crystal	system	functional	remark	min. Sb-Cl bond distance [Å]	max. Sb-Cl bond distance [Å]	bond length between adsorbate Sb and surface N [Å]	height above the topmost non-hydrogen atom of the adsorbate-free surface [Å]
β-Si3N4(0001) with 6.0 NH2 and 6.0 NH per nm²	Sb atom (in Cl2Sb; bonded to 2 Cl, and to N of the surface) of the adsorbed product of the step N-H* + SbCl3 → N-SbCl2* + HCl, coverage 0.67 per nm²	r2SCAN+rVV10	the product may have lower forms	2.37	2.41	1.97	1.7